lead bromochloride [Pnma, No. 62] by r2SCAN+rVV10 -> maximum zone-center phonon frequency without the nonanalytic correction 199 cm-1, position of the strongest Raman peak between 120 and 400 cm⁻¹ 154 cm-1, Raman scattering efficiency of the strongest peak in the 120–400 cm⁻¹ range 383.3 10⁻⁹ per cm and steradian, total Raman scattering efficiency in the 120–400 cm⁻¹ range (excluding LO modes) 573.0 10⁻⁹ per cm and steradian, peak area of the strongest Raman mode in the 120–400 cm⁻¹ region normalized to the area of the entire spectrum 24 %